Calculated properties

When Ge<sub>5</sub>Sn [Imm2] (under biaxial strain of +3% in the (010) plane) is calculated with DFT (LDA) (remark: without LO-TO splitting), the highest zone-center phonon frequency is 270 cm-1.
We ran DFT-r2SCAN on BaBiHMg [P4/nmm] (remark: without LO-TO splitting) and found that its highest zone-center phonon frequency is 742 cm-1.
We ran DFT-PBEsol on HfSnGe2O8 [Imm2] (remark: without LO-TO splitting) and found that its highest zone-center phonon frequency is 820 cm-1.
When O<sub>8</sub>Sc<sub>4</sub>Sn [C2/m] is calculated with SevenNet-l3i5 (machine-learned potential) (remark: without LO-TO splitting), the highest zone-center phonon frequency is 650 cm-1.
We ran PET-OMat-S (machine-learned potential) on GeLa<sub>2</sub>Rh<sub>3</sub> [R-3m] ((0001) in-plane biaxial strain of -4.5%, no out-of-plane cell relaxation) (remark: without LO-TO splitting) and found that its highest zone-center phonon frequency is 290 cm-1.
We ran DFT-r2SCAN on CsMg4PAs2 [P4/mmm] (+1% biaxial strain in the (100) plane) (remark: without LO-TO splitting) and found that its highest zone-center phonon frequency is 321 cm-1.
We ran r2SCAN+D3(BJ) on CuC2N2S2 [P-1] (remark: not the ground state; without LO-TO splitting) and found that its highest zone-center phonon frequency is 2177 cm-1.
We ran HISS on Ba3Ca [P-6m2] (remark: without LO-TO splitting) and found that its highest zone-center phonon frequency is 106 cm-1.
When AgC<sub>4</sub>K<sub>3</sub>N<sub>4</sub> [R3c] is calculated with PET-OMat-S (machine-learned potential) (remark: without LO-TO splitting), the highest zone-center phonon frequency is 2136 cm-1.
We ran DFT-HSE06 on Ba3PbSn2O9 [P-3m1] (remark: without LO-TO splitting) and found that its highest zone-center phonon frequency is 753 cm-1.
We ran PET-MAD-S 1.6 (machine-learned potential) on CNSi<sub>2</sub>Zr<sub>4</sub> [P-3m1] (remark: without LO-TO splitting) and found that its highest zone-center phonon frequency is 561 cm-1.
We ran DFT (LDA) on MoSi2-type PdTi<sub>2</sub> [I4/mmm] (remark: without LO-TO splitting) and found that its highest zone-center phonon frequency is 323 cm-1.